Interstitial F next to interstitial H in monoclinic HfO2 [P21/c] (charge -1, spin 1/2, about C1 symmetry, nucleus: Hf with 7 O at 2.07 to 2.25 Å, 3.19 Å from the atom with the most spin) was studied in PBEsol on HSE06 geometries (remark: hardly checked against measurements for such a metal; this charge is never the stable one; the orbital term is left out, and may be large; the isotropic part lacks core polarization), where its ¹⁷⁷Hf Fermi contact hyperfine interaction equals -10.6 MHz and its ¹⁷⁷Hf dipolar HFC A_dip (A∥ = A_iso + 2A_dip) equals 5.21 MHz.
Titanium replacing hafnium (Ti_Hf) in ordered Hf0.5Zr0.5O2 [Pc] (polar orthorhombic phase, Hf and Zr in alternate (001) planes, charge -2, spin 1, about C1 symmetry, nucleus: Hf with 7 O at 2.06 to 2.23 Å, 3.46 Å from the atom with the most spin) was studied in PBEsol on HSE06 geometries (remark: hardly checked against measurements for such a metal; the isotropic part lacks core polarization), where its ¹⁷⁷Hf Fermi contact hyperfine interaction equals 5.66 MHz and its ¹⁷⁷Hf dipolar HFC A_dip (A∥ = A_iso + 2A_dip) equals -0.26 MHz.
A vacancy of Hf in HfSiO4 [I41/amd] (charge -3, spin 1/2, about Cs symmetry, nucleus: Hf with 8 O at 2.08 to 2.30 Å, 4.23 Å from the atom with the most spin) was studied in r2SCAN on HSE06 geometries (remark: this charge is never the stable one; the isotropic part lacks core polarization), where its ¹⁷⁷Hf Fermi contact hyperfine interaction equals -1.35 MHz and its ¹⁷⁷Hf dipolar HFC A_dip (A∥ = A_iso + 2A_dip) equals 0.15 MHz.